Calculated properties

According to GGA-PBEsol, the Ru impurity on the (110) surface of wolfram (space group Im$\bar{3}$m) (substitutional Ru on a step-edge W site of unreconstructed vicinal (5 4 $\bar{1}$), 11.6 Å wide terraces, one Ru every 8.2 Å along the [1$\bar{1}$1] step direction) (remark: converged only to about 0.04 eV) has a work function change relative to the clean surface of -0.01 eV.